formula	theory	remark	bond dissociation energy at 0 K [eV]
removal of one bromine atom from an isolated TaCl<sub>3</sub>Br<sub>2</sub> molecule to leave TaCl<sub>3</sub>Br	CCSD(T)//ωB97X-D3(BJ)	not checked against measurements	2.89